{"formula": "trigonal ordered Cd0.5Mg0.5S0.25Se0.75", "sg": "P3m1", "xc": "r²SCAN", "electron effective mass [m0]": 0.18}